According to r2SCAN+SOC, a neutral Nb vacancy defect (Vac_Nb) (site 4 of 6) in Nb₁₄WRh (Cmmm) (32-atom cell, from the pure elements) (remark: doubtful: it includes the strain energy of another functional's geometry) has an E_f of 3.4 eV.